* CaSn2Te3 [P-3m1], +1% biaxial strain in the (0001) plane: PET-OMat-S (machine-learned potential) atomic volume 33.6 Å³ per atom
* Na2CuBi3ZrS8 [C2/m]: HSE06 atomic volume 23.5 Å³ per atom